Calculated properties

With ωB97M-V//ωB97X-D3(BJ), we obtain for the gas-phase dissociative ionization e⁻ + Mg(SiMe3)Cl → Mg(SiMe3)⁺ + Cl + 2 e⁻ (remark: not checked against measurements) a thermochemical onset at 0 K of 10.59 eV.
Calculations on the gas-phase dissociative ionization e⁻ + Ti(OMe)3(OSiMe3) → Ti(OMe)3 + OSiMe3⁺ (rearranged) + 2 e⁻ with B2GP-PLYP-D3(BJ)//ωB97X-D3(BJ) (remark: not checked against measurements) yield a thermochemical onset at 0 K of 10.93 eV.
With ωB97M-V//ωB97X-D3(BJ), we obtain for the gas-phase dissociative ionization e⁻ + Ru(vtms)(CO)3 → Ru(vtms)(CO)2 + CO⁺ + 2 e⁻ (vtms: vinyltrimethylsilane) (remark: not checked against measurements) a thermochemical onset at 0 K of 15.60 eV.
With B2GP-PLYP-D3(BJ)//ωB97X-D3(BJ), we obtain for the gas-phase dissociative electron attachment e⁻ + FeCpEt(CO)2 → FeCp(CO)2⁻ + C2H5 (remark: not checked against measurements; the double hybrid and the other functionals disagree) a thermochemical onset at 0 K of -0.70 eV.
With B2GP-PLYP-D3(BJ)//ωB97X-D3(BJ), we obtain for the gas-phase dissociative electron attachment e⁻ + WCl5(OSiMe3) → WCl5 + OSiMe3⁻ (remark: not checked against measurements) a thermochemical onset at 0 K of 0.95 eV.
Calculations on the electron-induced ion-pair dissociation of gaseous Cr(CO)4(NH3) into CO⁺ and Cr(CO)3(NH3)⁻ with PBE0-D3(BJ)//ωB97X-D3(BJ) (remark: not checked against measurements; the double hybrid and the other functionals disagree) yield a thermochemical onset at 0 K of 14.86 eV.
With ωB97M-V//ωB97X-D3(BJ), we obtain for the gas-phase dissociative electron attachment e⁻ + Sc(NHMe)3 → Sc(NHMe)2⁻ + NHMe (remark: not checked against measurements) a thermochemical onset at 0 K of 3.36 eV.
With B2GP-PLYP-D3(BJ)//ωB97X-D3(BJ), we obtain for dissociative electron attachment to InCl2N(SiMe3)2 in the gas phase yielding the InCl2⁻ anion and the neutral •N(SiMe3)2 radical (hmds: bis(trimethylsilyl)amido) (remark: not checked against measurements) a thermochemical onset at 0 K of 0.15 eV.